First-principles data

single N-for-O substitution in amorphous-phase InGaZnO4, EF at CBM, vs. ½N2 and ½O2, original O-site coordination: 1 Zn (1.91 Å) + 3 In (2.09, 2.18, 2.27 Å)
functional: HSE06
remark: a learned potential made the glass; not checked against measurements, and a related check on crystals missed; a single hole may be bound too weakly; one site in one model
formation energy in charge state 0: 4.86 eV

O-site F dopant in amorphous InGaZnO (In/Ga/Zn = 2/1/2), O site, original bond lengths Ga–O 1.94 Å, Zn–O 1.98 and 1.99 Å, In–O 2.22 Å, EF at the CBM, referenced to ½F2 and ½O2
functional: HSE06 (relaxed in HSE06)
remark: a learned potential made the glass; not checked against measurements; one site in one model
formation energy in charge state +1: -0.65 eV
formation energy in charge state -1: 1.44 eV

ring fragment cyclo[C(CH(CH3)2)CHCH2C(CH3)CHCH] adsorbed on the Ru(0001) facet
functional: rev-vdW-DF2
remark: this method missed its lab check
formation energy referenced to gas-phase CH4 and H2: 5.94 eV

Rh(CH2CHCCH2)_ads on rhodium (111)
functional: optB88-vdW//rev-vdW-DF2
remark: the same calculation in rev-vdW-DF2 missed its lab check
formation energy (reference species: Rh(s), CH4(g), H2(g)): 4.25 eV

CH2CCH_ads on iridium (211)
functional: r²SCAN+rVV10//rev-vdW-DF2
remark: the same calculation in rev-vdW-DF2 missed its lab check
formation energy referenced to gas-phase CH4 and H2: 2.07 eV

O-site F dopant in amorphous InGaZnO (In/Ga/Zn = 2/1/3), at an O site originally bonded to In at 2.05 Å, Zn at 2.16 Å, In at 2.28 Å, In at 2.29 Å, Fermi level at the conduction band minimum, against ½F2 and ½O2
functional: r2SCAN
remark: a learned potential made the glass; not checked against measurements; one site in one model; the ion has left its site, so it's more like an interstitial near a neutral vacancy; in a larger cell the conduction band may take its electrons
formation energy in charge state -1: 1.39 eV

peroxide-type STH defect (q = +2) in a-InGaZnO (In/Ga/Zn = 1/1/2), on atoms within a few Å of an O site at the VBM, initial O–Zn bond lengths 1.88, 1.90 and 1.91 Å, EF at the CBM, relative to the pristine film
functional: HSE06 (relaxed in HSE06)
remark: a learned potential made the glass; not checked against measurements, and a related check on crystals missed; one site in one model; includes a lasting rearrangement of the glass
formation energy in charge state +2: 3.70 eV

atomic C adsorbed on Si-terminated TaSi2(10-12)
functional: r²SCAN+rVV10//rev-vdW-DF2
remark: the same calculation in rev-vdW-DF2 missed its lab check; the surface itself rearranges
formation energy referenced to gas-phase CH4 and H2: 2.09 eV